Simulation summary

Compound & Symmetry & System & Theory & Remark & Result \\
\hline
zirconium gallium nitride Zr6GaN & R-3 & - & DFT (PBEsol) & - & D(E) averaged from about 0.2 eV below to about 0.2 eV above E_F 0.943 states/eV per atom \\
RuSi & Fm-3m & - & TM & - & D(E) averaged from about 0.2 eV below to about 0.2 eV above E_F 0.363 states/eV per atom; energy relative to the P4/nmm phase 586.0 meV/atom \\
Hf-Pd-Fe-Ga compound HfPdFeGa & F-43m & - & rMS-RPBEl & not the ground state & D(E) averaged from about 0.2 eV below to about 0.2 eV above E_F 0.446 states/eV per atom; ⟨v_F⟩ 3.875 10⁵ m/s; DOS spin polarization near E_F 36.10 %; largest local magnetic moment (spin contribution) 1.254 μB \\
LaCdIn2Al4 & P4/mmm & -1.5% uniaxial strain along [110] & r2SCAN meta-GGA & - & D(E) averaged from about 0.2 eV below to about 0.2 eV above E_F 0.321 states/eV per atom; E(ε) − E(0) 0.771 meV/atom; applied uniaxial stress (σ > 0 for tension) -0.739 GPa \\
Ta3NiGe2Si2 & Pmm2 & - & DFT (PBEsol) & - & D(E) averaged from about 0.2 eV below to about 0.2 eV above E_F 0.384 states/eV per atom \\
Ta-Mo-Co-Al compound TaMoCo4Al2 & P4/mmm & - & DFT (PBEsol) & - & D(E) averaged from about 0.2 eV below to about 0.2 eV above E_F 0.772 states/eV per atom; DOS spin polarization near E_F -20.08 %; largest local magnetic moment (spin contribution) 1.005 μB; element-resolved orbital moment for the most magnetic element 0.045 μB \\
RuCoCuAl & P4mm & +4.5% shear strain between [001] and [110] & PBEsol+SOC & - & D(E) averaged from about 0.2 eV below to about 0.2 eV above E_F 1.182 states/eV per atom; largest local magnetic moment (spin contribution) 1.018 μB; largest magnitude of the atomic orbital moment μ_L 0.066 μB \\
SnCd2S2Se & I4mm & - & SCAN+rVV10 & - & D(E) averaged from about 0.2 eV below to about 0.2 eV above E_F 0.116 states/eV per atom \\
Ta-Fe-Al-Ga compound Ta6FeAlGa & P-6 & +1% uniaxial strain along [0001], other dimensions held & BEEF-vdW & - & D(E) averaged from about 0.2 eV below to about 0.2 eV above E_F 0.599 states/eV per atom \\
Nb-W-Co-Pt compound Nb4W2CoPt & R-3m & - & HSE06 hybrid DFT & - & D(E) averaged from about 0.2 eV below to about 0.2 eV above E_F 0.554 states/eV per atom; DOS spin polarization near E_F -26.55 %; largest local magnetic moment (spin contribution) 1.980 μB \\
Ru-Mo compound Ru5Mo3 & P4/mmm & on the lattice of W5Mo3 & r2SCAN meta-GGA & - & D(E) averaged from about 0.2 eV below to about 0.2 eV above E_F 0.920 states/eV per atom \\
Pd-Bi compound Pd3Bi & I4/mmm & - & r2SCAN meta-GGA & - & D(E) averaged from about 0.2 eV below to about 0.2 eV above E_F 0.419 states/eV per atom; ⟨v_F⟩ 5.574 10⁵ m/s; Voigt–Reuss–Hill shear modulus 27.79 GPa; E_VRH 78.18 GPa; C11 160.1 GPa; C12 127.9 GPa \\